## Re<sub>2</sub>NS<sub>2</sub>Cl<sub>11</sub> in #15
r2SCAN+rVV10 results
mean spins with what they induce (Re): 2 μB

## CaCo<sub>2</sub>ZnGe<sub>2</sub> in #164
r2SCAN results
volume: 16 Å³/atom

## YMgPt<sub>2</sub>Ge<sub>2</sub> in #164
r2SCAN results
width of hyperbolic range: 0.00 eV
mean interband ε2 from 800 to 2500 nm: 23

## FeCuAl<sub>2</sub> in #225
r2SCAN results
log moment slope with log volume: 1.36
hydrostatic bulk modulus: 138 GPa

## Ca3YPt8 in R3m
r2SCAN results
volume: 19 Å³/atom

## Cs2KAsCl6 in Fm-3m
r2SCAN+rVV10 results
mean Bader charge (Cs): 0.89 e
mean Bader charge (K): 0.83 e
mean Bader charge (As): 1.39 e
mean Bader charge (Cl): -0.67 e

## Sc4Mg5Ag in P4/mmm
r2SCAN results
states at the Fermi level: 0.79 per eV per atom

## Li<sub>2</sub>TaNbOs<sub>2</sub>Si<sub>2</sub> in #115
r2SCAN results
distance to the next valence band: 0.01 eV